DFT results

According to LDA, rhombohedral NiPd in R-3m has a net moment of 0.49 μB per atom.

According to PBE, orthorhombic Nb2RuIrO8 in Cmmm (uniaxial strain ε = +3% along [010]) has a density of states within about 0.4 eV of the Fermi level of 0.491 states/eV per atom, a spin polarisation near the Fermi level of -29.08 %, a largest spin moment on one atom of 0.745 μB, an energy relative to the unstrained cell of 10.78 meV/atom and a uniaxial stress, positive in tension of 10.10 GPa.